{"compound": "solid Gd(C5H4SiMe3)3 (C5H4SiMe3 has SMILES C[Si](C)(C)c1cc[cH-]c1)", "system": "molecular crystal, space group Pbca, 8 formula units per primitive cell", "method": "rev-vdW-DF2", "mean bond length ⟨d(Gd–C)⟩ [Å]": 2.711, "smallest intermolecular C–H separation [Å]": 2.69, "shortest H···H contact between neighboring molecules [Å]": 2.18, "shortest C···C contact between neighboring molecules [Å]": 3.46}